{"compound": "an O vacancy with added 2 F near the interface of amorphous HfO2 on amorphous Al2O3", "system": "0.1 Å into the amorphous Al2O3 from interface 1", "method": "HSE", "remark": "one site in one model; the defect moves or rebonds away from this site; a lower structure may be missing; includes a wider rearrangement of the stack; its depth differs with its charge; not checked against measurements", "dissociation energy into 2 separate interstitial F atoms 5.2 Å into amorphous HfO2 (positive if bound), Fermi level at the valence band maximum of amorphous HfO2 [eV]": 3.28, "energy gained by binding 2 separate interstitial F atoms from 5.2 Å into a-HfO2 (positive if bound), EF at the middle of the a-HfO2 band gap [eV]": 0.59}